First-principles data

According to N12, stannite Cu2MnSnSe4 has a calculated bandgap of 0.00 eV. When Cu2MnSnSe4 (kesterite, I-4) is measured, the band gap is 0.88 eV (direct).